Simulation summary

Cr4TaW4 in I4/mmm, +2% equibiaxial strain in (001) by PBEsol => DOS within ~0.2 eV of EF 0.557 states/eV per atom, strain energy per atom 17.36 meV atom⁻¹, avg. in-plane stress (+ = tension) 9.775 GPa
Mo3RuV4 in P4/mmm by OFR2 => DOS within ~0.2 eV of EF 0.607 states/eV per atom
CaNi4Sb2 in R-3m by HISS => DOS within ~0.2 eV of EF 0.363 states/eV per atom
In3Pt4Y2 in P-3m1 by HSE12 => DOS within ~0.2 eV of EF 0.336 states/eV per atom
Zr2V2B3 in C2/m, on the lattice of Zr2V2C3 by r2SCAN => DOS within ~0.2 eV of EF 0.712 states/eV per atom
ScCuOTe in R-3m by PBEsol => DOS within ~0.2 eV of EF 0.164 states/eV per atom
C4MoZr3 in I4/mmm by r²SCAN+SOC => DOS within ~0.2 eV of EF 0.349 states/eV per atom
NiRu3 in Cmmm, lattice fixed to that of Fe3Ni by rMS-RPBEl => DOS within ~0.2 eV of EF 1.426 states/eV per atom, mean Fermi speed 3.001 10⁵ m/s
Co2NiPd6 in Fmmm, +1.5% biaxial strain parallel to (001), zero out-of-plane strain by r2SCAN => DOS within ~0.2 eV of EF 0.777 states/eV per atom, degree of spin polarisation around EF -57.41 %, highest spin moment of any atom 2.257 μ_B, strain energy per atom 6.719 meV atom⁻¹, avg. in-plane stress (+ = tension) 5.116 GPa
NbSSe5Sn2 in P3m1, P = 3 GPa by r²SCAN+D3(BJ) => DOS within ~0.2 eV of EF 0.253 states/eV per atom
Hf2Ir3Ni3 in Pmmm, +1.5% biaxial strain in the (010) plane, other dimensions held by MS-PBEl => DOS within ~0.2 eV of EF 0.838 states/eV per atom
NbS5SeSn2 in P3m1, uniaxially strained by -2.25% along [11-20] by HSE06 => DOS within ~0.2 eV of EF 0.186 states/eV per atom